DFT results

When the (11-20) surface of La3ScGe3 [P-6m2] (7.0 Å film) is calculated with PBE, the mean nearest-neighbour (NN) spacing is 2.863 Å, the geometric slab thickness excluding atomic radii is 5.079 Å and the shortest interatomic distance is 2.646 Å.
We ran PW91 on a neutral Ru vacancy (VRu) in hexagonal ruthenium tribromide [P6₃/mcm] (+1.2% biaxial (0001) strain, 24-atom supercell, Br-rich conditions) (remark: doubtful: it includes the strain energy of another functional's geometry) and found that its energy of formation is -1.4 eV.
When a Pd dopant on a Pt site (PdPt) in damiaoite (PtIn₂) (1/8 substitution) is calculated with PBE (remark: doubtful: it includes the strain energy of another functional's geometry), the energy of substitution is 0.2 eV.
When a neutral Ti-on-Y antisite (next to 1 Ge, 4 Si and 4 Ti) in Y2Ti2GeSi [P4mm] (24-atom cell) is calculated with PBE, the DOS within ~0.4 eV of E_F is 0.981 states/eV per atom.
We ran PBE on orthorhombic WMo [Cmmm] and found that its cell parameter a is 3.167 Å, its unit-cell parameter b is 4.487 Å, its cell parameter along the c axis is 4.488 Å, its mass density is 14.57 g/cm^3, its mean nearest-neighbour (NN) spacing is 2.746 Å and its shortest interatomic distance is 2.746 Å.
We ran PBEsol on a neutral Ag vacancy in AgCd [Pm-3m] (32-atom cell, Ag-rich) and found that its energy of formation is 0.5 eV.
We ran LDA on Ti2Ag [I4/mmm] and found that its DOS within ~0.2 eV of E_F is 0.740 states/eV per atom and its average Fermi velocity is 3.295 10⁵ m/s.
We ran HSE06 on R8 elemental silicon [R-3] and found that its theoretical E_g^dir is 1.209 eV. Experimentally, Si (Fd-3m) has a smallest direct gap of 3.5 eV (single crystal, approximate).
When a P dopant on a Te site (PTe) (next to 1 Hf and 2 Pt) in a sheet of HfPtSe₃Te (doped with 25% phosphorus) is calculated with PW91 (remark: doubtful), the work function Φ is 5.0 eV.
We ran PBEsol on a neutral Ba vacancy in BaPd2As2 [P2/m] (30-atom cell, from the pure elements) and found that its energy of formation is 4.0 eV.
When the (001) surface plane of orthorhombic WMo₂Si₆ [C222] (slab thickness = 13.2 Å) is calculated with PBEsol, the mean nearest-neighbour (NN) spacing is 2.508 Å, the geometric slab thickness excluding atomic radii is 11.05 Å and the shortest interatomic distance is 2.432 Å.
When the (110) surface of B2 CoFe [Pm-3m] (6.0 Å film) is calculated with SevenNet-0 (machine-learned potential), the specific surface energy is 2.1 J/m^2.